Crystal & System & Functional & Remark & Band position (harmonic approximation) [1/cm] \\
\hline
alpha-cristobalite SiO$_2$ (101) surface carrying 4.9 × 10¹⁴ single silanols/cm² & band of the O-H stretch of hydrogen-bonded OH bonded to Si (the higher in wavenumber of 2 such; one mode per cell) at the reacting site after the step Hf-O-H* + ZnEt2 → Hf-O-ZnEt* + C2H6 (earlier: HfCl4 binds at O-H and loses Cl as HCl, then H2O replaces the grafted group's Cl with OH, releasing HCl (three times)), 1.6 nm² cell & DFT-PBEsol & such values missed their lab check in r2SCAN+rVV10; another conformer than in r2SCAN+rVV10; the product may have lower forms & 3106 \\